According to PBEsol+DMFT, MoN (space group P63/mmc, #194) has a largest lasting moment of a d shell in the paramagnet of 0.080 μB and a largest instantaneous moment of a d shell of 1.669 μB.
At the PBEsol+DMFT level, a neutral Cr vacancy in Ti2CrCN2 (space group I4mm) (30-atom cell) (remark: not the ground state) shows a largest lasting moment of a d shell in the paramagnet of 2.448 μB and a largest instantaneous moment of a d shell of 2.804 μB.
At the PBEsol+DMFT level, ScPd5Te (space group P4/mmm, #123) shows a largest lasting moment of a d shell in the paramagnet of 0.021 μB and a largest instantaneous moment of a d shell of 0.669 μB.
According to PBEsol+DMFT, Cd substituting for Cr in Cu2Cr3TaS8 (space group R-3m) (1 in 6) (remark: not the ground state) has a largest lasting moment of a d shell in the paramagnet of 3.107 μB and a largest instantaneous moment of a d shell of 3.338 μB.
At the PBEsol+DMFT level, LiHfRhPb (space group F-43m, #216) shows a largest lasting moment of a d shell in the paramagnet of 0.000 μB and a largest instantaneous moment of a d shell of 1.182 μB.
According to PBEsol+DMFT, Gd2CuO4 (space group I4/mmm, #139) has a largest lasting moment of a d shell in the paramagnet of 0.222 μB, a largest instantaneous moment of a d shell of 0.787 μB and a mass enhancement of the quasiparticles of 1.940.
At the PBEsol+DMFT level, TaCo3 (space group I4/mmm) shows a largest lasting moment of a d shell in the paramagnet of 0.292 μB, a largest instantaneous moment of a d shell of 1.457 μB and a mass enhancement of the quasiparticles of 1.515.
At the PBEsol+DMFT level, a neutral missing palladium atom (12-fold site) in CrPd5P (space group P4/mmm, #123) (28-atom cell) shows a largest lasting moment of a d shell in the paramagnet of 4.322 μB and a largest instantaneous moment of a d shell of 4.413 μB.
According to PBEsol+DMFT, Tl2TiFCl4 (space group P4/mmm, #123) has a largest lasting moment of a d shell in the paramagnet of 0.982 μB and a largest instantaneous moment of a d shell of 1.321 μB.
At the PBEsol+DMFT level, arsenic on the oxygen site (2-fold site) in wolframite-type InVO4 (space group P2/c, #13) (1 in 16) shows a largest lasting moment of a d shell in the paramagnet of 1.007 μB and a largest instantaneous moment of a d shell of 1.638 μB.
According to PBEsol+DMFT, Ti substituting for Ta in TaMn4Al3 (space group P4/mmm) (1 in 4) has a largest lasting moment of a d shell in the paramagnet of 2.525 μB and a largest instantaneous moment of a d shell of 2.924 μB.
According to PBEsol+DMFT, Cu substituting for Ni in O1-NiO2 (space group P-3m1) (1 in 9) has a largest lasting moment of a d shell in the paramagnet of 0.411 μB and a largest instantaneous moment of a d shell of 1.202 μB.
At the PBEsol+DMFT level, ZrNi2 (space group Fd-3m, #227) shows a largest lasting moment of a d shell in the paramagnet of 0.054 μB, a largest instantaneous moment of a d shell of 1.050 μB and a mass enhancement of the quasiparticles of 1.201.
According to PBEsol+DMFT, Mg2MnI4Br2 (space group C2/m, #12) has a largest lasting moment of a d shell in the paramagnet of 4.868 μB and a largest instantaneous moment of a d shell of 4.881 μB.
At the PBEsol+DMFT level, MgZrRuRh (space group F-43m) shows a largest lasting moment of a d shell in the paramagnet of 0.052 μB and a largest instantaneous moment of a d shell of 1.394 μB.
According to PBEsol+DMFT, the (110) surface of RhPtNiGa (space group F-43m) (4.2 Å film) has a largest lasting moment of a d shell in the paramagnet of 0.630 μB, a largest instantaneous moment of a d shell of 1.204 μB and a mass enhancement of the quasiparticles of 2.059.